DFT results

## Mg₄ZnIn₅ (space group P4/mmm), (101) surface plane, 9.4 Å film
DFT-HSE06 results
remark: doubtful: it includes the strain energy of another functional's geometry
surface energy σ: 0.60 J/m²

## cubic Nb₃Sn
DFT-HSE06 results
density of electronic states g(E) within roughly 0.4 eV on either side of the Fermi level: 0.938 states/eV per atom

## Zn₃Al₂Se₆ (space group R3)
MACE-MPA-0 (machine-learned potential) results
VRH shear modulus G: 24.15 GPa
VRH Young's modulus: 61.64 GPa
C11: 76.53 GPa
C12: 33.04 GPa
C13: 24.31 GPa
C33: 97.09 GPa

## CsLi₂H₆N₃ (space group Cmcm), phosphorus replacing nitrogen (P_N) (5-fold site), 1 in 12
DFT-r2SCAN results
substitution energy E_sub: 0.84 eV

## BaYB₁₂ (space group Fm3̄m), potassium replacing barium (K_Ba), 1 in 4
DFT-HSE06 results
density of electronic states g(E) within roughly 0.4 eV on either side of the Fermi level: 0.057 states/eV per atom

## V₄W₃ (space group I4/mmm)
DFT-PBEsol results
C33: 372.7 GPa
C44: 20.63 GPa
νH: 0.410
speed of sound (longitudinal, polycrystalline): 4.928 km s⁻¹
shear sound speed (polycrystalline): 1.927 km s⁻¹
ΘD (elastic): 269.3 K

## Hf₂SSe₃, tellurium replacing selenium (Te_Se) (site 1 of 3) in a sheet, 1 in 18
DFT-r2SCAN results
ionization energy: 5.92 eV

## Cd₂Zn₃STe₄ (space group R3m), (112̄0) surface plane, 8.6 Å film
DFT (LDA) results
ionization energy: 5.52 eV

## La₄AsTe₇ (space group P4̄m2), neutral tellurium interstitial (Teᵢ), 24-atom cell
DFT-HSE06 results
remark: doubtful
density of electronic states g(E) within roughly 0.4 eV on either side of the Fermi level: 0.227 states/eV per atom

## Hf2PtS3Se3, Bi substituting for Se (site 1 of 3) in a sheet, 1 in 9
DFT-PBEsol results
remark: doubtful
cell spin magnetic moment: 0.333 μB
maximum site-projected spin moment: 0.073 μB

## Au₄Mg₂SiGeS₆Se₂ (space group Cm)
SG4 results
remark: doubtful: it relaxed to a cell whose proportions differ from the given one's by over 8%
volume: 21.4 Å3/atom

## Zr₂Si (space group I4/mcm), tungsten replacing zirconium (W_Zr), 1 in 16
DFT-HSE06 results
remark: doubtful: it includes the strain energy of another functional's geometry
substitution energy E_sub: 1.20 eV

## Ba₃HfSn₂O₉ (space group P3̄m1), indium replacing tin (In_Sn), 1 in 6
DFT-HSE06 results
calculated largest eigenvalue gap in the neighborhood of the Fermi level: 4.334 eV
calculated ε(lowest unoccupied) − ε(highest occupied): 0.000 eV
maximum site-projected spin moment: 0.071 μB

## wolframite-type ScTaO₄ (space group P2/c), manganese replacing tantalum (Mn_Ta), 1 in 8
DFT-PBEsol results
substitution energy E_sub: 6.16 eV

## VAu₈ (space group I4/mmm), (001) surface plane, 4.0 Å film
DFT-HSE06 results
remark: not the ground state
density of electronic states g(E) within roughly 0.2 eV on either side of the Fermi level: 0.245 states/eV per atom
maximum site-projected spin moment: 2.720 μB

## FeNb₂Te₃S₃ (space group Cm)
rVV10 results
volume: 23.5 Å3/atom

## Zr₃S₂Se₄, neutral sulfur on the selenium site (S_Se) (site 2 of 2) in a sheet, 27-atom cell, from the pure elements
r²SCAN+rVV10 results
E_form: -0.48 eV

## Ca₂Pt₄AuSn₃ (space group C222)
DFT-r2SCAN results
a-axis lattice constant: 5.863 Å
unit cell dimension b: 5.868 Å
lattice constant c: 12.34 Å

## TaNb₂Ru₅ (space group Pbam), titanium replacing tantalum (Ti_Ta), 1 in 4
r²SCAN+SOC results
density of electronic states g(E) within roughly 0.4 eV on either side of the Fermi level: 0.525 states/eV per atom

## HfNiGa (space group P6̄2m), (101̄0) surface plane, 11.8 Å film
DFT-PBEsol results
surface energy σ: 2.44 J/m²

## FeN2 (space group Pnnm), (010) surface, 9.1 Å film
DFT-r2SCAN results
WF: 4.28 eV

## Ti₂RhPtCu₂Al₂ (space group P4̄m2), neutral aluminum on the copper site (Al_Cu) (site 2 of 2), 32-atom cell, from the pure elements
DFT-HSE06 results
remark: doubtful: it includes the strain energy of another functional's geometry
E_form: -0.39 eV

## MgZnS₂ (space group Pmc2₁)
DFT-HSE06 results
calculated largest eigenvalue gap in the neighborhood of the Fermi level: 3.906 eV
calculated ε(lowest unoccupied) − ε(highest occupied): 3.906 eV

## Cd₄Sn₅GeO₁₆ (space group P1̄), neutral cadmium vacancy (V_Cd) (site 2 of 2), 26-atom cell, from the pure elements
SevenNet-l3i5 (machine-learned potential) results
E_form: 4.51 eV

## Na2H4BO4Cl (space group P4/nmm), F substituting for Cl, 1 in 4
r²SCAN+rVV10 results
substitution energy E_sub: -1.22 eV

## In2PAs (space group Pmc21), (010) surface, 21.9 Å film
DFT-HSE06 results
ionization energy: 5.26 eV

## Nb₃Si₂ (space group P4/mbm)
DFT-HSE06 results
density of electronic states g(E) within roughly 0.2 eV on either side of the Fermi level: 0.487 states/eV per atom

## BaPdInSn₂ (space group I4mm), (100) surface plane, 4.8 Å film
DFT-HSE06 results
calculated band-gap energy: 0.00 eV

## ScBiTe3 (space group R3m), sheet, 1 layer
PET-OMAD-S+D3(BJ) (machine-learned potential) results
formation energy per atom: -0.55 eV per atom

## PtPd3Al3Ge (space group R3), neutral O interstitial, 32-atom cell
DFT-PBEsol results
density of electronic states g(E) within roughly 0.4 eV on either side of the Fermi level: 0.193 states/eV per atom

## Ca₂CuO₂Cl₂ (space group I4/mmm), (100) surface plane, 7.6 Å film
MACE-MPA-0 (machine-learned potential) results
surface energy σ: 0.61 J/m²

## HfSnO₄ (space group Pmn2₁), indium replacing hafnium (In_Hf), 1 in 4
DFT-r2SCAN results
a-axis lattice constant: 3.217 Å
unit cell dimension b: 9.646 Å
lattice constant c: 4.815 Å
⟨dNN⟩ (dopant site, 6-fold coordination): 2.158 Å
per-atom volume change ΔV/V0: 1.385 %